Simulation summary

Zr4SeS3 (space group I4mm) by MACE-MPA-0 (machine-learned potential) => speed of sound (shear waves, polycrystal) 2.926 km s⁻¹, Debye temperature from elastic constants 363.2 K